DFT results

Cmcm YGe(010) on Pnnm CaBr2(010) by r2SCAN+rVV10 → shortest interatomic distance across the interface 2.82 Å, potential step due to the interface dipole -0.210 eV
orthorhombic Si2CN4(100) on SiO2(100) [P41212] by r2SCAN+rVV10 with HSE06 band edges → valence band lineup (Si2CN4 measured from SiO2) 2.17 eV, conduction band lineup (Si2CN4 measured from SiO2) 0.387 eV
Fm-3m MgO(100) on F-43m InAs(110) by r2SCAN+rVV10 → work of separation 0.316 J/m^2, shortest interatomic distance across the interface 2.97 Å, potential step due to the interface dipole -0.256 eV
film of full-Heusler Co2FeAl(110) on cubic BP(110) by r2SCAN+rVV10 → shortest interatomic distance across the interface 2.06 Å, potential step due to the interface dipole -0.517 eV
Ti2WIn in P4/mmm by r2SCAN meta-GGA → formation energy per atom -0.22 eV atom⁻¹
NaCl-type KH(110) on tetragonal CsAgO(110) by r2SCAN+rVV10 with HSE06 band edges → valence band lineup (KH measured from CsAgO) -0.233 eV, conduction band lineup (KH measured from CsAgO) 1.54 eV
hexagonal Ti(10-11) deposited on chalcopyrite MgGeP2(100) by r2SCAN+rVV10 with HSE06 band edges (remark: this method failed a lab check: a barrier's change between two metals on one substrate) → n-type Schottky barrier 0.898 eV, p-type Schottky barrier 1.19 eV
1L-GeSe on an AuIn2(111) electrode by r2SCAN+rVV10 → work of adhesion W_adh for rigid separation 0.596 J/m^2, interlayer distance 2.76 Å, work function Φ of the contact 4.22 eV, sheet-induced vacuum level shift -0.0208 eV
Pnma Ir2Si(010) on R-3m B(01-12) by r2SCAN+rVV10 → shortest interatomic distance across the interface 2.06 Å, potential step due to the interface dipole 0.334 eV
GaAs/Ge heterojunction, (110) orientation, at the in-plane lattice constant of In0.25Ga0.75As by HSE06+SOC (remark: this method failed a lab check: barrier for electrons) → conduction band lineup (Ge measured from GaAs) -0.0319 eV; vs lab value: the interface of Ge with GaAs: conduction band offset = 0.27 eV (in size)
Ir(001) deposited on HfO2(110) (polar orthorhombic hafnia type) by r2SCAN+rVV10 with HSE06 band edges → n-type Schottky barrier 3.13 eV
tetragonal AlInAs2(100) [zincblende (110)] on cubic InP(110) by r2SCAN+rVV10 with HSE06 band edges → valence band lineup (AlInAs2 measured from InP) 0.256 eV, conduction band lineup (AlInAs2 measured from InP) 0.272 eV
FeB-type YPt in Pnma, (101) surface by r2SCAN meta-GGA → workfunction 2.69 eV
Ru2Si/CdSe(10-10) contact by r2SCAN with HSE06 band edges (remark: this method failed a lab check: a barrier's change between two contacts on one III–V crystal; this method failed a lab check: a barrier's change between two nitrides or other such compounds on Si or Ge) → n-type Schottky barrier 0.134 eV, p-type Schottky barrier 1.28 eV
Pd(001) deposited on rock salt-type LiF(001) by r2SCAN+rVV10 → interfacial distance 2.73 Å
orthorhombic Sc2Te3(001) on orthorhombic Ag3PS4(100) by r2SCAN+rVV10 with HSE06 band edges → valence band lineup (Sc2Te3 measured from Ag3PS4) 2.34 eV, conduction band lineup (Sc2Te3 measured from Ag3PS4) 0.377 eV